First-principles data

Task: estimate the r2SCAN result for MnPt7Ge2 (I4/mmm, no. 139).
Answer: bulk modulus 207 GPa